Calculated properties

P4/mmm TiAl(101) on F-43m BeTe(110)
functional: r2SCAN+rVV10
minimum distance across the interface d_min: 2.43 Å
interface dipole (ID): 0.203 eV